Within r²SCAN, F at infinite dilution in TaTiC$_{2}$ (P4/mmm) is found to have a heat of solution of fluorine on the carbon sublattice of -3.73 eV, an enthalpy of solution of F substituting for C at the solubility limit of 0.70 eV and a change in supercell volume on replacing one carbon atom with fluorine of 4.1 Å3.
Within r²SCAN, Pd$_{7}$Mn$_{3}$(511) surface (Cmmm) (remark: on (511), with the saddle 0.49 eV below the gas) is found to have an E$_{a}$(H$_{2}$S(g) dissociative adsorption, r2SCAN) of 0.00 eV.
4H-zinc sulfide was studied in r²SCAN, where its theoretical minimum direct band gap equals 2.74 eV. Experimentally, ZnS (P63mc) has a band gap of 3.85 eV (4H).
Within r²SCAN, the (001) surface of HfAg (P4/nmm) is found to have an E$_{vac}$ − E$_{F}$ of 4.16 eV.